1. a shorted capacitor of wurtzite Al0.67Sc0.33N (0001) between Pt(111) electrodes, 8 cation planes thick, ordered alloy with zigzag chains of the rarer cation, fcc Pt strained to fit the film, abrupt single-domain model, with Hf in place of all the outermost cations at its top interface, polarized away from the top interface, at the interface that the polarization points toward: r2SCAN+rVV10 (remark: not checked against measurements) areal density of contacts from the film's Al to the electrode's Pt 14.5 per nm², shortest length of contacts from the film's Al to the electrode's Pt 2.52 Å, mean length of contacts from the film's Al to the electrode's Pt 2.77 Å, areal density of contacts from the film's Sc to the electrode's Pt 14.5 per nm², shortest length of contacts from the film's Sc to the electrode's Pt 2.67 Å, mean length of contacts from the film's Sc to the electrode's Pt 3.15 Å
2. shorted capacitor of wurtzite Al0.67Sc0.33N (0001) on Pt(111) and under Nb-ended NbN(111), 8 cation planes thick, ordered alloy with zigzag chains of the rarer cation, fcc Pt and rock-salt NbN strained to fit the film, abrupt single-domain model, polarized away from the top interface, at the interface that the polarization points toward: r2SCAN+rVV10 (remark: not checked against measurements; the top electrode is strained by up to 5.0%) areal density of contacts from the film's Al to the electrode's Pt 7.2 per nm², shortest length of contacts from the film's Al to the electrode's Pt 2.52 Å, mean length of contacts from the film's Al to the electrode's Pt 2.53 Å, areal density of contacts from the film's Sc to the electrode's Pt 14.5 per nm², shortest length of contacts from the film's Sc to the electrode's Pt 2.71 Å, mean length of contacts from the film's Sc to the electrode's Pt 3.12 Å